First-principles data

At the r²SCAN level, barium tetratitanate (BaTi4O9) [Pmmn] shows a calculated density of 4.50 g/cm³, an energy relative to competing phases of 9 meV/atom and an E_coh of 6.67 eV/atom. Experimentally, BaTi4O9 (Pmmn) has a density of 4.55 g/cm³ (orthorhombic). At the the Bethe-Salpeter equation (on r2SCAN's bands) level, calcium peroxide (CaO2) [I41/acd] (gap: G0W0) shows a BSE-calculated electron–hole binding energy of the lowest-lying spin-singlet exciton of 2.362 eV, an E(first non-dark singlet) − E(S_1) of 10 meV and an exciton singlet–triplet splitting of 1079.8 meV. According to r2SCAN+rVV10, FeAlO2(OH)2 [Pmn21] has a shear modulus G of 61 GPa and an E of 154 GPa. According to r²SCAN, pyrochlore thallium niobate has a net spin moment of 0.00 μB per atom.